Simulation summary

formula  system  method  Al-S distance [Å]
gaseous AlS  name: aluminium monosulfide  ωB97X-D3(BJ)  2.022